Simulation summary

1. gallium-doped Al0.75Sc0.25N, rocksalt phase, doping level 8.33% of cation sites, stress-free, Al32Sc12Ga4N48 SQS supercell, one configuration: r2SCAN+rVV10 CN_eff(Al) 5.9, mean Al bond length 2.059 angstrom, CN_eff(Sc) 5.9, mean Sc bond length 2.156 angstrom, CN_eff(Ga) 5.9, mean Ga bond length 2.098 angstrom
2. Y-substituted AlN in the zinc blende structure, with an Y cation site fraction of 4.17%, stress-free, Al46Y2N48 SQS supercell, one configuration: r2SCAN+rVV10 CN_eff(Al) 4.0, mean Al bond length 1.896 angstrom, CN_eff(Y) 4.0, mean Y bond length 2.173 angstrom, CN_eff(N) 3.9, mean N bond length 1.899 angstrom
3. wurtzite Al0.67Sc0.33N with silicon substituted on 18.8% of cation sites and a compensating cation-vacancy concentration of 6.25% of cation sites, stress-free, Al20Sc16Si9N48 SQS supercell, one configuration: r2SCAN+rVV10 CN_eff(Al) 3.9, mean Al bond length 1.897 angstrom, CN_eff(Sc) 4.0, mean Sc bond length 2.081 angstrom, CN_eff(Si) 3.9, mean Si bond length 1.767 angstrom
4. layered hexagonal (held flat) AlN with Zn on 25% of the cation sites and W on 8.33% of the cation sites, stress-free, one quasi-random Al32Zn12W4N48 cell: r2SCAN+rVV10 (remark: an electronic state is unsure) CN_eff(Al) 4.3, mean Al bond length 1.937 angstrom, CN_eff(W) 4.3, mean W bond length 1.940 angstrom, CN_eff(Zn) 4.4, mean Zn bond length 2.061 angstrom